First-principles data

Calculations on Ga5As3Se3 in Pmm2 (temperature: 300) with r2SCAN yield a lattice thermal conductivity along c at 300 K by the Boltzmann equation in r2SCAN of 9.00 W/(m K).

Calculations on Ba4In6O13 in No. 45 with derived from AMSET without the carriers' screening of phonons (r2SCAN's bands fitted to HSE06's, with spin-orbit coupling), and from the phonons' Boltzmann equation (r2SCAN) yield a peak figure of merit with holes at 900 K for the lattice scaled from 300 K of 0.179.

With r2SCAN, we obtain for the (011) surface of Zr3PbN in Cmcm a surface energy of 1.55 J/m2.

With Ziman's formula (on r2SCAN's electron-phonon coupling, with PBEsol's spin-orbit correction), we obtain for SrIrP in P213 a rise of the phonon-limited resistivity with temperature at 300 K in r2SCAN, with any correction for spin-orbit coupling of 0.381 % per K.

Calculations on Fe3GeTe2 in No. 194 with r2SCAN+DMFT at 600 K with no U on the anions and a fixed double counting, paramagnetic, from the conductivity under 0.5 eV yield a plasma energy of the conductivity under 0.5 eV by DMFT of 2.94 eV.

Calculations on ZrOsSi in Pnma with G0W0@r2SCAN yield a lifetime of electrons at 2 eV by G0W0 of 9.8 fs, an inelastic mean free path of electrons at 2 eV by G0W0 of 2.5 nm, an inelastic mean free path of electrons at 5 eV by G0W0 of 0.7 nm, a lifetime of holes at 2 eV by G0W0 of 6.3 fs and an inelastic mean free path of holes at 2 eV by G0W0 of 1.2 nm.

With r2SCAN, we obtain for a (110)-oriented ScTaOs2 surface in No. 225 a work function of 4.48 eV.

With Boltzmann equation in PET-MAD, on a structure that the potential relaxed and DFT didn't, we obtain for spinel ZnGa2O4 in Fd-3m (temperature: 300) a mean lattice thermal conductivity at 300 K by the Boltzmann equation in a learned potential of 20.56 W/(m K), a lattice thermal conductivity in its best direction at 300 K by the Boltzmann equation in a learned potential of 20.56 W/(m K), a lattice thermal conductivity in its worst direction at 300 K by the Boltzmann equation in a learned potential of 20.56 W/(m K), a ratio of the best direction's lattice thermal conductivity to the worst's at 300 K by the Boltzmann equation in a learned potential of 1.00, a mean lattice thermal conductivity with one isotope of each element at 300 K by the Boltzmann equation in a learned potential of 20.89 W/(m K) and a mean width of the phonons, as a share of their frequency, at 300 K by the Boltzmann equation in a learned potential of 1.61 %. In the lab, it shows a thermal conductivity of 22.1 W/(m K) (spinel, single crystal, 298 K).

Calculations on a (101)-oriented Zr2Ir surface in No. 140 with r2SCAN yield a work function of 3.75 eV.

Calculations on Nb2Ru3Zn in No. 164 with G0W0@r2SCAN yield a lifetime of electrons at 2 eV by G0W0 of 10.6 fs, an inelastic mean free path of electrons at 2 eV by G0W0 of 3.3 nm, an inelastic mean free path of electrons at 5 eV by G0W0 of 1.8 nm, a lifetime of holes at 2 eV by G0W0 of 18.0 fs and an inelastic mean free path of holes at 2 eV by G0W0 of 5.5 nm.

With r2SCAN+rVV10, we obtain for Cu6TaNbTe8 in P-4m2 a bulk modulus of 38 GPa.

With r2SCAN, we obtain for BaGe4O9 in No. 150 a shear modulus of 49 GPa and a Young's modulus of 126 GPa.

Calculations on Fe3GaSi2 in P6/mmm (j: 0.1, double counting: fixed, bands: r2scan, kelvin: 600) with r2SCAN+DMFT at 600 K with J = 0.1 eV and a fixed double counting, paramagnetic, with an assumed rate for phonons (remark: with mostly assumed scattering) yield a paramagnet's resistivity at 600 K by DMFT of 40 μΩ cm and a paramagnet's Seebeck coefficient at 600 K by DMFT of -22 μV/K.

With HSE06, we obtain for AgSbSe in No. 62 a calculated least direct gap of 0.63 eV.

With r2SCAN, we obtain for Ti3CuO in No. 63 a formation energy of -1.25 eV/atom.

With r2SCAN, we obtain for Ag3GeS4 in I-42m a density of 4.87 g/cm³, an energy above competing phases of 32 meV/atom, a cohesive energy of 3.26 eV/atom and a states at Fermi level of 0.95 per eV per atom.